When the (001) surface of Ti6CO2 in Pnnm (thickness t = 13.3 Å) is calculated with DFT (r2SCAN), the average DOS within approximately ±0.2 eV of the Fermi level is 0.672 states/eV per atom.
We ran HISS on the (10-10) surface of Ti6PtTe2 in P-62m (thickness t = 12.5 Å) and found that its average DOS within approximately ±0.2 eV of the Fermi level is 0.562 states/eV per atom.
We ran MS1 on the (010) surface of barium disilicide (BaSi2) in C2/m (thickness t = 10.4 Å) and found that its average DOS within approximately ±0.2 eV of the Fermi level is 0.247 states/eV per atom.
We ran DFT-PBEsol on the (110) surface of CoPdZn2 in P4/mmm (thickness t = 4.1 Å) and found that its average DOS within approximately ±0.2 eV of the Fermi level is 0.759 states/eV per atom, its spin polarization around the Fermi energy is -39.24 % and its largest on-site spin moment is 1.426 Bohr magnetons.